hydrogenated amorphous silicon carbide (SiC:H) with 42% H (modelled as Si40C44H60), reaction Si-Si + CH3OH → Si-OCH3 + H-Si of one molecule with one Si-Si bond, at one 2.47 Å bond picked as typical, with the attacked Si bonded to 3 C and 1 Si, and the leaving Si to 3 C and 1 Si at angles of 101°, 110° and 119° to the bond
functional: rev-vdW-DF2 on r2SCAN+rVV10 geometries
remark: barely checked against measurements; the glass is a bond-switching model; probably about 0.2 eV too low, to judge by coupled cluster on molecules
transition-state energy (relative to the free gas and the empty glass): 2.77 eV
activation barrier (from the molecule's lowest state beside the bond): 0.72 eV

amorphous phase of GeSe, reaction Ge-Se + CH3OH → Ge-OCH3 + H-Se of one molecule with one Ge-Se bond, at one 2.41 Å bond picked for a low transition state and for a low product, with the attacked Ge bonded to 1 Se and 3 Ge, and the leaving Se to 2 Ge at an angle of 113° to the bond
functional: PBE0-D3(BJ) on r2SCAN+rVV10 geometries
remark: barely checked against measurements; a learned potential made the glass; probably about 0.2 eV too low, to judge by coupled cluster on molecules; the attacked bond doesn't fully break
transition-state energy (relative to the free gas and the empty glass): 1.00 eV
activation barrier (from the molecule's lowest state beside the bond): 1.79 eV

amorphous SiOCN with 11% H (modelled as Si40O40N18C10H14), reaction Si-C + CH3OH → Si-OCH3 + H-C of one molecule with one Si-C bond, mean over 3 typical bonds
functional: PBE0-D3(BJ) on r2SCAN+rVV10 geometries
remark: barely checked against measurements; the glass is a bond-switching model; probably about 0.2 eV too low, to judge by coupled cluster on molecules
transition-state energy (relative to the free gas and the empty glass): 2.36 eV
activation barrier (from the molecule's lowest state beside the bond): 2.87 eV

amorphous phase of MgSiO3, reaction Si-O + HBr → Si-Br + H-O of one molecule with one Si-O bond, min. found across such bonds
functional: PBE0-D3(BJ) on r2SCAN+rVV10 geometries
remark: barely checked against measurements; a learned potential made the glass; probably about 0.2 eV too low, to judge by coupled cluster on molecules; the search is unsure in glasses with a metal; the molecule may have easier ways to react; a higher saddle may lie on the way
transition-state energy (relative to the free gas and the empty glass): 0.95 eV

amorphous organosilicate dielectric (SiCOH) with a CH2 bridge fraction of 0.25 (model composition Si32C16O48H32), reaction Si-O + H2S → Si-SH + H-O of one molecule with one Si-O bond, attack on Si bonded to 3 O and 1 C, cleaving one 1.63 Å bond to O that bridges 2 Si at 138°, site chosen for low TS energy
functional: r2SCAN+rVV10
remark: barely checked against measurements; the glass is a bond-switching model; probably about 0.2 eV too low, to judge by coupled cluster on molecules
transition-state energy (relative to the free gas and the empty glass): 1.48 eV
activation barrier (from the molecule's lowest state beside the bond): 1.96 eV

BSG (Si30B8O72, B:Si = 4:15), reaction B-O + H2 → B-H + H-O of one molecule with one B-O bond, at a representative 1.36 Å B–O bond, attacked B coordinated by 3 O, leaving O by 1 B and 1 Si, B–O–Si angle 125°
functional: PBE0-D3(BJ) on r2SCAN+rVV10 geometries
remark: barely checked against measurements; the glass is a bond-switching model; probably about 0.2 eV too low, to judge by coupled cluster on molecules; the attacked bond doesn't fully break
transition-state energy (relative to the free gas and the empty glass): 1.98 eV
activation barrier (from the molecule's lowest state beside the bond): 2.12 eV

amorphous phase of Si2N2O, reaction Si-N + CH3OH → Si-OCH3 + H-N of one molecule with one Si-N bond, min. found across such bonds
functional: r2SCAN on r2SCAN+rVV10 geometries
remark: barely checked against measurements; a learned potential made the glass; probably about 0.2 eV too low, to judge by coupled cluster on molecules; the attacked bond doesn't fully break
transition-state energy (relative to the free gas and the empty glass): 1.42 eV

amorphous phase of Al3O3N, reaction Al-N + NH3 → Al-NH2 + H-N of one molecule with one Al-N bond, average of 2 typical bonds
functional: r2SCAN on r2SCAN+rVV10 geometries
remark: barely checked against measurements; a learned potential made the glass; probably about 0.2 eV too low, to judge by coupled cluster on molecules; the search is unsure in glasses with a metal; the molecule may have easier ways to react; at some sites the attacked bond doesn't fully break; at some sites it includes a lasting rearrangement of the glass
transition-state energy (relative to the free gas and the empty glass): 3.68 eV